formula & space group & case & functional & result \\
\hline
CdCl2-type CoCl2 & R-3m & sheet, 2 layers & rev-vdW-DF2 & cleavage energy 0.24 J m-2 \\
Li4BaN2 & I41/amd & - & PET-OMAD-S (machine-learned potential) & frequency of the lowest Γ-point optical mode (negative values denote imaginary frequencies) 57.23 cm⁻¹ \\